- L12 Ni3Pt: DFT-LDA elastic Debye temperature 416.1 K
- ThFe2 (Fd-3m), at 3 GPa: DFT-LDA density of states within about 0.2 eV of the Fermi level 1.459 states/eV per atom, spin polarisation near the Fermi level -54.29 %, largest spin moment on one atom 1.639 μB